We ran PBEsol on Sb_S in Be₂SSe (I4̄2d, No. 122) (1/8 substitution) and found that its ΔE_sub is 3.9 eV. When Y₄SeS₃Te₂ (C2, No. 5) is calculated with PBEsol, the polycrystalline longitudinal sound velocity is 4.210 km s⁻¹, the S-wave velocity of the polycrystalline material is 2.289 km s⁻¹ and the θD from elastic constants is 245.8 K.